formula, space group, system, method, remark, result
Ca₃O₇Si₂, "P2₁/c, no. 14", B substitutional on Si, the study of a defect in DD-RSH-CAM (with r2SCAN's lattice and size correction), -, "E_C − E_D (DD-RSH-CAM) 5.50 eV; DD-RSH-CAM acceptor transition level of the defect relative to the valence band maximum 3.46 eV; distance of the deepest charge transition level from the closer band edge, calculated with DD-RSH-CAM 3.46 eV"
orthorhombic SiAs2, Pbam, interstitial Mn, the study of a defect in DD-RSH-CAM (with r2SCAN+rVV10's lattice and size correction), -, "E_C − E_D (DD-RSH-CAM) 0.18 eV; distance of the deepest charge transition level from the closer band edge, calculated with DD-RSH-CAM 0.36 eV"
realgar (As₄S₄), -, Br interstitial defect, the study of a defect in DD-RSH-CAM (with r2SCAN+rVV10's lattice and size correction), -, "E_C − E_D (DD-RSH-CAM) 1.95 eV; DD-RSH-CAM acceptor transition level of the defect relative to the valence band maximum 1.12 eV; distance of the deepest charge transition level from the closer band edge, calculated with DD-RSH-CAM 1.12 eV"
hexagonal CdTe, "P6₃mc, no. 186", H interstitial defect, the study of a defect in DD-RSH-CAM (with r2SCAN's lattice and size correction), -, "E_C − E_D (DD-RSH-CAM) 0.45 eV; DD-RSH-CAM acceptor transition level of the defect relative to the valence band maximum 1.49 eV; distance of the deepest charge transition level from the closer band edge, calculated with DD-RSH-CAM 0.45 eV; formation energy of interstitial H⁺ with the Fermi level at the valence band maximum (DD-RSH-CAM, H₂ gas reference) 0.87 eV"
InS, "I4/mmm, no. 139", Tl interstitial defect, a hydrogen-like model (on r2SCAN's band mass), a hydrogen-like estimate, E_C − E_D (DD-RSH-CAM) 0.00 eV
scheelite GeHfO₄, -, vanadium substitutional on Hf, the study of a defect in DD-RSH-CAM (with r2SCAN's lattice and size correction), -, "E_C − E_D (DD-RSH-CAM) 6.58 eV; DD-RSH-CAM acceptor transition level of the defect relative to the valence band maximum 2.26 eV; distance of the deepest charge transition level from the closer band edge, calculated with DD-RSH-CAM 2.27 eV"
wurtzite OZn, "P6₃mc, no. 186", I interstitial defect, the study of a defect in DD-RSH-CAM (with r2SCAN's lattice and size correction), -, "E_C − E_D (DD-RSH-CAM) 0.26 eV; distance of the deepest charge transition level from the closer band edge, calculated with DD-RSH-CAM 1.19 eV"
BiGaIn₂S₆, "P2₁/m, no. 11", Pd interstitial defect, the study of a defect in DD-RSH-CAM (with r2SCAN+rVV10's lattice and size correction), -, "E_C − E_D (DD-RSH-CAM) 1.74 eV; distance of the deepest charge transition level from the closer band edge, calculated with DD-RSH-CAM 1.28 eV"
HgTe₄Zn₃, "Pmn2₁, no. 31", Al interstitial defect, the study of a defect in DD-RSH-CAM (with r2SCAN+rVV10's lattice and size correction), -, "E_C − E_D (DD-RSH-CAM) 0.32 eV; DD-RSH-CAM acceptor transition level of the defect relative to the valence band maximum 1.77 eV; distance of the deepest charge transition level from the closer band edge, calculated with DD-RSH-CAM 0.39 eV"
pyrochlore-type O₇Sc₂Si₂, -, F interstitial defect, the study of a defect in DD-RSH-CAM (with r2SCAN's lattice and size correction), -, "E_C − E_D (DD-RSH-CAM) 4.36 eV; DD-RSH-CAM acceptor transition level of the defect relative to the valence band maximum 2.86 eV; distance of the deepest charge transition level from the closer band edge, calculated with DD-RSH-CAM 2.86 eV"
C₂CuN₃, "Cmcm, no. 63", Zn interstitial defect, the study of a defect in DD-RSH-CAM (with r2SCAN+rVV10's lattice and size correction), -, "E_C − E_D (DD-RSH-CAM) 1.84 eV; DD-RSH-CAM acceptor transition level of the defect relative to the valence band maximum 4.70 eV; distance of the deepest charge transition level from the closer band edge, calculated with DD-RSH-CAM 1.87 eV"
stibnite-type Bi₂S₃, -, native S interstitial, the study of a defect in DD-RSH-CAM (with r2SCAN+rVV10's lattice and size correction), -, "E_C − E_D (DD-RSH-CAM) 1.10 eV; DD-RSH-CAM acceptor transition level of the defect relative to the valence band maximum 1.69 eV; distance of the deepest charge transition level from the closer band edge, calculated with DD-RSH-CAM 0.92 eV"
Ag2CdSnSe3S, Cm, Zn on Ag's site, a hydrogen-like model (on r2SCAN+rVV10's band mass), a hydrogen-like estimate, "E_C − E_D (DD-RSH-CAM) 0.01 eV; distance of the deepest charge transition level from the closer band edge, calculated with DD-RSH-CAM 0.01 eV"
Y3BiO6, R-3, Sr on Y's site, the study of a defect in DD-RSH-CAM (with r2SCAN's lattice and size correction), -, "E_C − E_D (DD-RSH-CAM) 3.13 eV; DD-RSH-CAM acceptor transition level of the defect relative to the valence band maximum 1.53 eV; distance of the deepest charge transition level from the closer band edge, calculated with DD-RSH-CAM 1.53 eV"
uzonite (As₄S₅), -, Au interstitial defect, the study of a defect in DD-RSH-CAM (on r2SCAN+rVV10's structures), -, "E_C − E_D (DD-RSH-CAM) 0.58 eV; DD-RSH-CAM acceptor transition level of the defect relative to the valence band maximum 2.38 eV; distance of the deepest charge transition level from the closer band edge, calculated with DD-RSH-CAM 0.58 eV"
As₄HgMgSn₂, "I4̄, no. 82", Sn on the Hg site, a hydrogen-like model (on r2SCAN+rVV10's band mass), a hydrogen-like estimate, "E_C − E_D (DD-RSH-CAM) 0.00 eV; distance of the deepest charge transition level from the closer band edge, calculated with DD-RSH-CAM 0.01 eV"
CdZn3Te4, P-43m, interstitial Cl, the study of a defect in DD-RSH-CAM (with r2SCAN+rVV10's lattice and size correction), -, "E_C − E_D (DD-RSH-CAM) 1.65 eV; DD-RSH-CAM acceptor transition level of the defect relative to the valence band maximum 0.94 eV; distance of the deepest charge transition level from the closer band edge, calculated with DD-RSH-CAM 0.94 eV"
alpha-quartz O₂Si, -, P substitutional on Si, the study of a defect in DD-RSH-CAM (with r2SCAN's lattice and size correction), -, "E_C − E_D (DD-RSH-CAM) 2.39 eV; DD-RSH-CAM acceptor transition level of the defect relative to the valence band maximum 8.56 eV; distance of the deepest charge transition level from the closer band edge, calculated with DD-RSH-CAM 2.39 eV"
AsIn₃P₂, "Cc, no. 9", native As interstitial, the study of a defect in DD-RSH-CAM (with r2SCAN+rVV10's lattice and size correction), -, "E_C − E_D (DD-RSH-CAM) 0.26 eV; distance of the deepest charge transition level from the closer band edge, calculated with DD-RSH-CAM 0.35 eV"
CO₂, "Pa3̄, no. 205", Be substitutional on C, the study of a defect in DD-RSH-CAM (with r2SCAN+rVV10's lattice and size correction), -, "E_C − E_D (DD-RSH-CAM) 7.43 eV; DD-RSH-CAM acceptor transition level of the defect relative to the valence band maximum 5.26 eV; distance of the deepest charge transition level from the closer band edge, calculated with DD-RSH-CAM 5.26 eV"
Y3InO6, R-3, Ho on Y's site, the study of a defect in DD-RSH-CAM (with r2SCAN's lattice and size correction), -, E_C − E_D (DD-RSH-CAM) 5.22 eV
luzonite-type As₄Ga₃In, -, In monovacancy, the study of a defect in DD-RSH-CAM (with r2SCAN+rVV10's lattice and size correction), -, "E_C − E_D (DD-RSH-CAM) 0.66 eV; DD-RSH-CAM acceptor transition level of the defect relative to the valence band maximum 0.48 eV; distance of the deepest charge transition level from the closer band edge, calculated with DD-RSH-CAM 0.53 eV"
Ag₂SSnTe₂, "Cmc2₁, no. 36", Cu interstitial defect, the study of a defect in DD-RSH-CAM (with r2SCAN+rVV10's lattice and size correction), -, "E_C − E_D (DD-RSH-CAM) 0.14 eV; DD-RSH-CAM acceptor transition level of the defect relative to the valence band maximum 0.67 eV; distance of the deepest charge transition level from the closer band edge, calculated with DD-RSH-CAM 0.14 eV"
Cd3ZnSe4, P-43m, interstitial Zn, a hydrogen-like model (on r2SCAN+rVV10's band mass), a hydrogen-like estimate, "E_C − E_D (DD-RSH-CAM) 0.02 eV; distance of the deepest charge transition level from the closer band edge, calculated with DD-RSH-CAM 0.07 eV"
AlGaP₂, "P4̄m2, no. 115", C interstitial defect, the study of a defect in DD-RSH-CAM (on r2SCAN's structures), -, "E_C − E_D (DD-RSH-CAM) 1.65 eV; DD-RSH-CAM acceptor transition level of the defect relative to the valence band maximum 2.01 eV; distance of the deepest charge transition level from the closer band edge, calculated with DD-RSH-CAM 0.75 eV"
B-O₅Ta₂, "C2/c, no. 15", native Ta interstitial, the study of a defect in DD-RSH-CAM (with r2SCAN's lattice and size correction), -, "E_C − E_D (DD-RSH-CAM) 0.86 eV; DD-RSH-CAM acceptor transition level of the defect relative to the valence band maximum 4.85 eV; distance of the deepest charge transition level from the closer band edge, calculated with DD-RSH-CAM 1.47 eV"
Al₂MgSe₄, "R3̄m, no. 166", Al monovacancy, the study of a defect in DD-RSH-CAM (with r2SCAN+rVV10's lattice and size correction), -, "E_C − E_D (DD-RSH-CAM) 1.84 eV; DD-RSH-CAM acceptor transition level of the defect relative to the valence band maximum 1.13 eV; distance of the deepest charge transition level from the closer band edge, calculated with DD-RSH-CAM 1.13 eV"
CMg₂, "Fm3̄m, no. 225", C on the Mg site, the study of a defect in DD-RSH-CAM (with r2SCAN's lattice and size correction), -, "E_C − E_D (DD-RSH-CAM) 0.92 eV; DD-RSH-CAM acceptor transition level of the defect relative to the valence band maximum 1.53 eV; distance of the deepest charge transition level from the closer band edge, calculated with DD-RSH-CAM 0.63 eV"
GeSSe, "P2₁/c, no. 14", Cl substitutional on S, the study of a defect in DD-RSH-CAM (with r2SCAN+rVV10's lattice and size correction), -, "E_C − E_D (DD-RSH-CAM) 1.31 eV; DD-RSH-CAM acceptor transition level of the defect relative to the valence band maximum 2.47 eV; distance of the deepest charge transition level from the closer band edge, calculated with DD-RSH-CAM 1.31 eV"
wurtzite TeZn, "P6₃mc, no. 186", Cl interstitial defect, the study of a defect in DD-RSH-CAM (with r2SCAN+rVV10's lattice and size correction), -, "E_C − E_D (DD-RSH-CAM) 2.18 eV; DD-RSH-CAM acceptor transition level of the defect relative to the valence band maximum 0.65 eV; distance of the deepest charge transition level from the closer band edge, calculated with DD-RSH-CAM 0.65 eV"
β-MgMoO4, C2/m, interstitial H, the study of a defect in DD-RSH-CAM (with r2SCAN's lattice and size correction), -, "E_C − E_D (DD-RSH-CAM) 3.17 eV; DD-RSH-CAM acceptor transition level of the defect relative to the valence band maximum 7.10 eV; distance of the deepest charge transition level from the closer band edge, calculated with DD-RSH-CAM 3.17 eV; formation energy of interstitial H⁺ with the Fermi level at the valence band maximum (DD-RSH-CAM, H₂ gas reference) -3.75 eV"
Mg2TeSe, R3m, interstitial Cu, the study of a defect in DD-RSH-CAM (with r2SCAN+rVV10's lattice and size correction), -, "E_C − E_D (DD-RSH-CAM) 0.33 eV; DD-RSH-CAM acceptor transition level of the defect relative to the valence band maximum 3.08 eV; distance of the deepest charge transition level from the closer band edge, calculated with DD-RSH-CAM 0.33 eV"